Simulation summary

r²SCAN+rVV10 run on an α-In2Se3-type monolayer of AlGaSe3 (Se-Al-Se-Ga-Se from the bottom), the polar form is the one with its fourfold metal below, uniform polarization reversal at fixed lattice (remark: not checked against measurements) finished: barrier for switching out of the polar form = 8.23 meV per 5-atom cell, polarisation back-switching barrier from the reversed form = 338.93 meV per 5-atom cell
LDA run on In2SeTe2 monolayer, α-In2Se3 structure, tellurium-indium-selenium-indium-tellurium from the bottom, coherent reversal path at constant lattice (remark: not checked against measurements; the gap closes away from the polar form, so it's sensitive to the k-mesh) finished: switching barrier = 99.80 meV per 5-atom cell
LDA run on α-In2Se3-structured Ga2O3 single layer, coherent reversal path at constant lattice (remark: not checked against measurements) finished: switching barrier = 72.85 meV per 5-atom cell
r²SCAN+rVV10 run on an α-In2Se3-type monolayer of AlInSeTe2 (Te-Al-Se-In-Te from the bottom), the polar form is the one with its fourfold metal below, uniform polarization reversal at fixed lattice (remark: not checked against measurements) finished: barrier for switching out of the polar form = 346.12 meV per 5-atom cell, polarisation back-switching barrier from the reversed form = 48.11 meV per 5-atom cell